SnS$_2$ in R-3m, biaxial ε$_∥$ = +1%, (10-10) plane / r2SCAN+D3(BJ) / effective mass of electrons 0.54 m0
SrPbHgO$_2$Cl$_2$ in Cm / AM05 / effective mass of electrons 0.69 m0
SrScAgTe$_3$ in P2$_1$/m / optPBE-vdW / effective mass of electrons 0.51 m0
In$_3$Ga$_4$P$_6$As in R3m, biaxial ε$_∥$ = +2%, (0001) plane / PBEsol / effective mass of electrons 0.07 m0
InBiNb$_2$O$_8$ in I-4 / GAM / effective mass of electrons 1.39 m0
MgAl$_2$Se$_2$S$_2$ in C2 / HSE06 / effective mass of electrons 0.24 m0
C8H12S4 in P-1, at 1 GPa / LDA / effective mass of electrons 2.04 m0
V$_2$Se$_3$SH$_2$ in R3m / LDA / effective mass of electrons 0.86 m0